1. non-crystalline InGaZnO4, O atom (neighbours Ga at 1.86 Å (which has 4 O), Ga at 1.92 Å (5 O), Zn at 2.20 Å (5 O), In at 2.22 Å (6 O)), non-defective cell, melt-quench realization 3: r2SCAN ΔSCF (remark: not checked against measurements; a learned potential made the glass) core-level O 1s binding-energy shift (relative to its element's mean in the defect-free film) 0.37 eV